crystal  symmetry  functional  cell volume per atom [Å³ per atom]
V12Al3C8  P6_3/mcm  r2SCAN  10.8